Ni6In2C (space group Fm-3m), (111) surface, 17.3 Å film by GGA-PBEsol => surface energy 1.5 J/m2
HfP2Sb2Zr3(11-20) surface (space group P3m1, No. 156), 3.8 Å slab by GGA-PBEsol => surface energy 1.4 J/m2
Mg2Si (space group P4/nmm), (100) surface, 8.3 Å film by MACE-MPA-0 (machine-learned potential) => surface energy 0.7 J/m2
Fr2WOCl5 (space group I4mm), (100) surface, 10.7 Å film by HISS (remark: doubtful: it includes the strain energy of another functional's geometry) => surface energy 0.1 J/m2
BaSr2In3 (space group P4/mmm), (101) surface, 7.7 Å film by GGA-PBEsol => surface energy 0.7 J/m2
BaCu2Ni(11-20) surface (space group R-3m, No. 166), 8.3 Å slab by vdW-DF3-opt1 (remark: doubtful: it includes the strain energy of another functional's geometry) => surface energy 1.1 J/m2
double perovskite La2O6PtZn(010) surface, 5.7 Å slab by MACE-MPA-0+D3(BJ) (machine-learned potential) => surface energy 1.4 J/m2
Ti2As (space group I4/mmm), (001) surface, 14.1 Å film by optB88-vdW (remark: doubtful: it includes the strain energy of another functional's geometry) => surface energy 1.7 J/m2
PdIn2 (space group Fddd), (010) surface, 9.8 Å film by HSE (remark: doubtful: it includes the strain energy of another functional's geometry) => surface energy 0.8 J/m2
Mg8SiSn3(111) surface (space group Pm-3m, No. 221), 3.8 Å slab by HSE => surface energy 0.6 J/m2
diiron silicide (Fe2Si) (space group P-62m, No. 189), (10-10) slab, 11.1 Å slab by HSE (remark: doubtful: it includes the strain energy of another functional's geometry) => surface energy 1.8 J/m2
CNbV(010) surface (space group C2/m, No. 12), 9.0 Å slab by PET-OMAD-S (machine-learned potential) => surface energy 3.1 J/m2
BaLaFeO4 (space group I4mm), (100) surface, 9.4 Å film by r²SCAN => surface energy 1.0 J/m2
AuPd2Zr2(001) surface (space group Cmcm, No. 63), 4.9 Å slab by PET-OMat-S (machine-learned potential) => surface energy 1.3 J/m2
AlB2 (space group P6/mmm), (11-20) surface, 9.0 Å film by r²SCAN => surface energy 2.2 J/m2
Co6Mn5Si(001) surface (space group Immm, No. 71), 17.8 Å slab by GGA-PBEsol => surface energy 2.9 J/m2
CaLaO4(010) surface (space group Cm, No. 8), 8.0 Å slab by LDA (remark: doubtful: it includes the strain energy of another functional's geometry) => surface energy 0.9 J/m2
Ag2FeLa5(010) surface (space group Pbam, No. 55), 12.2 Å slab by HSE (remark: doubtful: it includes the strain energy of another functional's geometry) => surface energy 0.6 J/m2
Ag3RhZn4(110) surface (space group P4/mmm, No. 123), 6.5 Å slab by HISS (remark: doubtful: it includes the strain energy of another functional's geometry) => surface energy 1.2 J/m2
AgCu5Ni2(110) surface (space group Pmm2, No. 25), 10.4 Å slab by SevenNet-0 (machine-learned potential) => surface energy 1.2 J/m2
tetragonal thallium monosulfide(100) surface (space group I4/mcm, No. 140), 11.5 Å slab by r2SCAN+rVV10 (remark: doubtful: it includes the strain energy of another functional's geometry) => surface energy 0.3 J/m2
CaMgNi2In4 (space group Amm2), (010) surface, 8.4 Å film by GGA-PBEsol => surface energy 1.1 J/m2
Ni2Pd3(010) surface (space group C2/c, No. 15), 13.1 Å slab by MEAM (force field) => surface energy 1.8 J/m2
Cs3O2S2V(100) surface (space group Imm2, No. 44), 13.0 Å slab by HISS (remark: doubtful: it includes the strain energy of another functional's geometry) => surface energy 0.0 J/m2
3R-calcium digermanide(11-20) surface (space group R-3m, No. 166), 7.9 Å slab by PET-OMAD-S (machine-learned potential) => surface energy 0.9 J/m2
Ag2HgS3SiTe(010) surface (space group Cm, No. 8), 11.9 Å slab by r²SCAN => surface energy 0.3 J/m2
Ca2Ni(010) surface (space group Pnma, No. 62), 7.9 Å slab by HSE12s (remark: doubtful: it includes the strain energy of another functional's geometry) => surface energy 0.7 J/m2
WC-type ZrSe (space group P-6m2), (11-20) surface, 21.2 Å film by GGA-PBEsol => surface energy 1.7 J/m2
AsGa3In2Sb4(11-20) surface (space group R3m, No. 160), 6.6 Å slab by r²SCAN => surface energy 0.5 J/m2
PuIr2Si2 (space group P4/nmm), (100) surface, 4.1 Å film by GGA-PBEsol (remark: not the ground state) => surface energy 1.9 J/m2
UAsS (space group P4/nmm), (001) surface, 7.9 Å film by rVV10 => surface energy 0.8 J/m2
Pt3W(100) surface (space group Pmmn, No. 59), 9.1 Å slab by optB86b-vdW (remark: doubtful: it includes the strain energy of another functional's geometry) => surface energy 2.3 J/m2